Calculated properties

formula, space group, theory, result
HgSnS3, Cmc21, HSE06+D3, computed min. direct gap 0.68 eV; calculated density 6.30 g cm⁻³; energy relative to the most stable decomposition products 72 meV atom⁻¹
InSe2, C2/m, r2SCAN+rVV10, calculated density 5.78 g cm⁻³; energy relative to the most stable decomposition products 49 meV atom⁻¹; cohesive energy Ec 3.20 eV per atom